First-principles data

formula; space group; functional; volume [Å³/atom]
Ta3Se; Pm-3n; LDA; 16
Mo4W5; P-3m1; PBEsol; 16